Computed values

According to DFT (r2SCAN), Zn substituting for Pt in Pt3Cu4 in R3 (16.7% Zn) has a near-Fermi-level density of states (DOS, window half-width ≈ 0.4 eV) of 0.400 states/eV per atom.
At the r2SCAN+rVV10 level, Fe substituting for Zn (site 1 of 3) in Hg2Zn3Se5 in Cm (1 in 9) shows a total spin moment ms of the cell of 4.086 Bohr magnetons and a maximum site-projected spin moment of 3.444 Bohr magnetons.
At the SCAN level, monoclinic Li8Te3SeO16 in P2, #3 shows an excess enthalpy over a mechanical mixture of P4122 Li2TeO4 and P4122 Li2SeO4 of 4.978 meV atom⁻¹.
At the DFT-PBEsol level, orthorhombic cadmium mercury zinc telluride CdHg3ZnTe5 in Imm2, #44 shows a shear modulus (VRH average) of 15.30 GPa, a Hill Young's modulus EH of 41.05 GPa, a νH of 0.342, a polycrystalline longitudinal sound velocity of 2.988 km s⁻¹, a vt (polycrystal) of 1.466 km s⁻¹ and an elastic Debye temperature θD of 152.7 K.
According to DFT (r2SCAN), a neutral magnesium monovacancy in triclinic intermetallic Mg2Pt3Pd8 in P-1, #2 (supercell size: 26 atoms) has a mean outward NN displacement Δr around the defect of -0.035 Å and a largest host-atom relaxation distance of 0.092 Å.
At the optB86b-vdW level, the (101) facet of tetragonal lanthanum cobalt arsenide LaCo2As2 in I4/mmm, #139 (film thickness 3.7 Å) shows a workfunction of 4.71 eV.
According to rVV10, a free-standing 2D crystal of monoclinic platinum vanadium sulfide PtV2S6 in C2/m, #12 (1-layer-thick film) has a near-Fermi-level density of states (DOS, window half-width ≈ 0.2 eV) of 0.192 states/eV per atom.
At the DFT-PBEsol level, tetragonal magnesium manganese selenide MgMnSe2 in P-4m2, #115 shows a volume of 25.3 Å^3/atom.
At the hybrid DFT (HSE06) level, a titanium dopant on a niobium site in cubic Nb3Sn (1 out of 24) (remark: doubtful: the cells may differ in a second way, such as a distortion that only some of them made, so their differences needn't come from the stated change) shows a substitution energy E_sub of -0.13 eV.
At the DFT (r2SCAN) level, rhombohedral intermetallic MgY2Ni9 in R3m, #160 shows a volume of 13.6 Å^3/atom.
At the r2SCAN+SOC level, Sr2Rh4BiSb3 in C222 shows a near-Fermi-level density of states (DOS, window half-width ≈ 0.4 eV) of 0.649 states/eV per atom.
At the DFT (r2SCAN) level, the (11-20) facet of trigonal In2GaNSb2 in P3m1, #156 (film thickness 6.2 Å) shows a surface energy σ of 0.32 J/m2.
According to DFT-PBEsol, neutral antisite germanium on the iron sublattice (site 2 of 2) in hexagonal iron gallium germanide Fe6GaGe in P-6m2, #187 (supercell size: 24 atoms) has a near-Fermi-level density of states (DOS, window half-width ≈ 0.4 eV) of 0.844 states/eV per atom, an electron spin polarization in an energy window around EF of -23.84 %, a total spin moment ms of the cell of 33.52 Bohr magnetons and a maximum site-projected spin moment of 2.119 Bohr magnetons.
At the HSE12s level, orthorhombic copper zinc tin oxide Cu2ZnSnO4 in Pmm2, #25 shows a maximum site-projected spin moment of 0.798 Bohr magnetons.
At the hybrid DFT (HSE06) level, the (010) facet of orthorhombic magnesium zinc sulfide MgZnS2 in Pnma, #62 (film thickness 9.1 Å) shows a theoretical min. direct gap of 3.425 eV.
At the DFT (r2SCAN) level, a magnesium dopant on a vanadium site in tetragonal VIr (1 out of 16) shows a unit-cell edge length a of 2.755 Å, a lattice parameter c of 3.615 Å, a ⟨dNN⟩ (dopant site, 12-fold coordination) of 2.743 Å and a per-atom volume change ΔV/V0 of 0.553 %.
At the DFT (r2SCAN) level, trigonal hafnium chromium aluminum carbide Hf3CrAl2C2 in P3m1, #156 shows a near-Fermi-level density of states (DOS, window half-width ≈ 0.4 eV) of 0.342 states/eV per atom, an electron spin polarization in an energy window around EF of 12.58 % and a maximum site-projected spin moment of 2.133 Bohr magnetons.
At the DFT (r2SCAN) level, Au4AgZn2Al in R-3m shows a near-Fermi-level density of states (DOS, window half-width ≈ 0.4 eV) of 0.253 states/eV per atom.
According to vdW-DF-C09, the (100) facet of tetragonal intermetallic SrAg5In in I-4m2, #119 (film thickness 7.2 Å) has a near-Fermi-level density of states (DOS, window half-width ≈ 0.2 eV) of 0.352 states/eV per atom.
At the hybrid DFT (HSE06) level, the (001) facet of cubic tin nitride SnN2 in Pa-3, #205 (film thickness 7.6 Å) shows a theoretical Eg of 1.00 eV.
At the r2SCAN+SOC level, the (11-20) surface of SrLaCu2As2 in P-3m1 (8.3 Å film) shows a workfunction of 2.96 eV.
At the DFT-PBEsol level, Pt substituting for Ir in Mn4IrCoSi2 in P-4m2 (1 in 4) shows a unit-cell edge length a of 4.007 Å, a lattice parameter c of 5.666 Å, a ⟨dNN⟩ (dopant site, 8-fold coordination) of 2.516 Å and a per-atom volume change ΔV/V0 of 0.403 %.
At the r2SCAN+D3(BJ) level, triclinic indium gallium aluminum antimonide InGa5AlSb7 in P1, #1 (middle dopant pair) shows a defect pairing energy (negative when pairing is favourable) of -0.049 eV.
At the DFT (r2SCAN) level, a neutral carbon monovacancy (site 4 of 4) in monoclinic hafnium titanium carbide Hf5Ti2C7 in C2/m, #12 (supercell size: 42 atoms) shows a near-Fermi-level density of states (DOS, window half-width ≈ 0.4 eV) of 0.159 states/eV per atom.